Calculated properties

Task: estimate the a learned potential, harmonic, on a structure that the potential relaxed and DFT didn't result for Na2LiB3O6 [C2/c] (element: Li).
Answer: frequency of the softest zone-centre optic mode with a machine-learning interatomic potential (negative when imaginary) 80 1/cm, highest zone-centre mode wavenumber from an ML force field neglecting LO/TO splitting 1597 1/cm, lowest cell-doubling zone-boundary phonon frequency (MLIP, imaginary modes shown as negative) 40 1/cm, frequency of the most unstable phonon mode with a machine-learned interatomic potential (negative, or 0 if all modes are stable) 0 1/cm, upper limit of the phonon spectrum predicted by an ML potential 1613 1/cm and average phonon frequency from a machine-learning interatomic potential 547 1/cm

Q: What does a learned potential, harmonic, on a structure that the potential relaxed and DFT didn't give for Li3Cu2Be [P4/mmm, no. 123] (element: Li)?
A: The frequency of the softest zone-centre optic mode with a machine-learning interatomic potential (negative when imaginary) is 92 1/cm, the highest zone-centre mode wavenumber from an ML force field neglecting LO/TO splitting is 437 1/cm, the lowest cell-doubling zone-boundary phonon frequency (MLIP, imaginary modes shown as negative) is -61 1/cm, the frequency of the most unstable phonon mode with a machine-learned interatomic potential (negative, or 0 if all modes are stable) is -61 1/cm and the upper limit of the phonon spectrum predicted by an ML potential is 450 1/cm.